First-principles data

Crystal & Space group & Method & Elastic tensor component C44 [GPa] & Poisson's ratio (Voigt–Reuss–Hill average) & Aggregate compressional wave velocity V_P [km s⁻¹] & Polycrystalline transverse sound velocity [km s⁻¹] & Θ_D (elastic) [K] \\
\hline
Ta2NbWC2 & P3m1 & PET-OMat-S (machine-learned potential) & 94.18 & 0.295 & 5.444 & 2.935 & 407.8 \\
Nb2Co3Al & P6_3/mmc & MACE-MPA-0 (machine-learned potential) & 48.78 & 0.339 & 6.005 & 2.961 & 418.8 \\
Hf6In2N & P-3m1 & PET-OMAD-S (machine-learned potential) & 53.01 & 0.304 & 3.839 & 2.038 & 254.1 \\
Ca4PdAg & P4/mcc & SevenNet-0 (machine-learned potential) & 7.59 & 0.339 & 3.451 & 1.702 & 183.0 \\